First-principles data

Calculations on a surface O atom (bonded to H and 2 Zn; 0.2 Å above the adsorbate-free surface's top heavy atom; one of 2 alike) beside intact adsorbed pyridine on hydroxylated (0001) slab of wurtzite ZnO (bridging OH: 5.6 nm⁻²) (surface coverage 0.92 nm⁻²) with r2SCAN+rVV10 (remark: the slab has an unscreened polarization field; a bond of the surface opens) yield a bond length O-H of 0.96 Å, a shortest bond length O-Zn of 2.02 Å and a longest bond length O-Zn of 2.06 Å.